Calculated properties

When Pd9Cu2Sn (P4/mmm) is calculated with DFT (r2SCAN), the electrons per atom (filled shells, Sn 5p) is 2.4 and the band centre from the Fermi level (filled shells, Sn 5p) is -4.33 eV. We ran DFT (r2SCAN) on Gd2Re3B6 (C2/c) and found that its electrons per atom (filled shells, B 2p) is 2.5 and its band centre from the Fermi level (filled shells, B 2p) is -4.59 eV. When HfVSn4 (I4/mcm) is calculated with DFT (r2SCAN), the electrons per atom (filled shells, Sn 5p) is 2.6 and the band centre from the Fermi level (filled shells, Sn 5p) is -2.99 eV. We ran r²SCAN+rVV10 on C6H9N5O4 (P-1) and found that its electrons per atom (filled shells, N 2p) is 3.9 and its band centre from the valence band top (filled shells, N 2p) is -4.92 eV. When Co5SiB2 (I4/mcm) is calculated with DFT (r2SCAN), the electrons per atom (filled shells, Co 3d) is 7.8, the band centre from the Fermi level (filled shells, Co 3d) is -2.65 eV, the electrons per atom (filled shells, Si 3p) is 3.1, the band centre from the Fermi level (filled shells, Si 3p) is -4.91 eV, the electrons per atom (filled shells, B 2p) is 2.7 and the band centre from the Fermi level (filled shells, B 2p) is -5.27 eV. When Tl4SnSe4 (P21/c) is calculated with r²SCAN+rVV10, the electrons per atom (filled shells, Se 4p) is 4.5 and the band centre from the valence band top (filled shells, Se 4p) is -1.98 eV. We ran DFT (r2SCAN) on Ag2BeGeS4 (I-4) and found that its electrons per atom (filled shells, Ag 4d) is 9.8, its band centre from the valence band top (filled shells, Ag 4d) is -2.89 eV, its electrons per atom (filled shells, Ge 4s) is 1.2, its band centre from the valence band top (filled shells, Ge 4s) is -10.24 eV, its electrons per atom (filled shells, Ge 4p) is 2.2 and its electrons per atom (filled shells, S 3p) is 4.7. We ran r²SCAN+U on Ba3Cr2TaO9 (Ama2) and found that its electrons per atom (filled shells, O 2p) is 5.1 and its band centre from the valence band top (filled shells, O 2p) is -2.96 eV. When In2Mo2O7(SeO3)2·H2O (C2/c) is calculated with DFT (r2SCAN), the electrons per atom (filled shells, H 1s) is 0.3, the band centre from the valence band top (filled shells, H 1s) is -7.27 eV, the electrons per atom (filled shells, Se 4p) is 2.1, the band centre from the valence band top (filled shells, Se 4p) is -4.39 eV, the electrons per atom (filled shells, O 2p) is 4.8 and the band centre from the valence band top (filled shells, O 2p) is -2.43 eV. We ran r²SCAN+U on Bi12CrO20 (I23) and found that its electrons per atom (filled shells, Bi 6s) is 1.7, its band centre from the valence band top (filled shells, Bi 6s) is -9.39 eV, its electrons per atom (filled shells, Bi 6p) is 1.4, its band centre from the valence band top (filled shells, Bi 6p) is -4.61 eV, its electrons per atom (filled shells, Cr 3d) is 4.0 and its band centre from the valence band top (filled shells, Cr 3d) is -3.44 eV. We ran DFT (r2SCAN) on Sr2MgAl (Fm-3m) and found that its electrons per atom (filled shells, Al 3p) is 3.4 and its band centre from the Fermi level (filled shells, Al 3p) is -0.92 eV. We ran DFT (r2SCAN) on Sc4AsO2 (Cccm) and found that its electrons per atom (filled shells, O 2p) is 4.9 and its band centre from the Fermi level (filled shells, O 2p) is -6.32 eV. When K2MnCl4 (P21/c) is calculated with r²SCAN+U+rVV10, the electrons per atom (filled shells, K 3p) is 6.0, the band centre from the valence band top (filled shells, K 3p) is -11.77 eV, the electrons per atom (filled shells, Mn 3d) is 5.2, the band centre from the valence band top (filled shells, Mn 3d) is -2.32 eV, the electrons per atom (filled shells, Cl 3p) is 5.7 and the band centre from the valence band top (filled shells, Cl 3p) is -1.74 eV. When Ir2Si3 (P63/mmc) is calculated with DFT (r2SCAN), the electrons per atom (filled shells, Ir 5d) is 8.1, the band centre from the Fermi level (filled shells, Ir 5d) is -3.69 eV, the electrons per atom (filled shells, Si 3p) is 2.6 and the band centre from the Fermi level (filled shells, Si 3p) is -4.63 eV. When Ce3Pa2PuN6 (C2/m) is calculated with DFT (r2SCAN), the electrons per atom (filled shells, Ce 5d) is 1.8, the band centre from the Fermi level (filled shells, Ce 5d) is -2.46 eV, the electrons per atom (filled shells, Ce 4f) is 1.0, the band centre from the Fermi level (filled shells, Ce 4f) is -0.69 eV, the electrons per atom (filled shells, Pa 6d) is 2.0 and the band centre from the Fermi level (filled shells, Pa 6d) is -3.60 eV. We ran DFT (r2SCAN) on LaAgP4O12 (P21/c) and found that its electrons per atom (filled shells, P 3p) is 1.1, its band centre from the valence band top (filled shells, P 3p) is -6.44 eV, its electrons per atom (filled shells, O 2p) is 4.9 and its band centre from the valence band top (filled shells, O 2p) is -3.74 eV.